Simulation summary

Crystal; Case; Method; Bader charge of the reacting Ti atom at the transition state [e]; Bader charge of the reacting Mo atom at the transition state [e]; Bader charge of the reacting C atom at the transition state [e]
clean (100)-oriented TiN surface; "reaction Mo(CO)6 → Mo(CO)5* + CO* at a full inhibitor layer of benzotriazole (bound by benzotriazole → C6H4N3* + ½ H2; 5.0 per nm²), less one molecule per cell,, A = 1.78 nm² per cell"; r²SCAN+rVV10; 1.90; 1.40; 1.21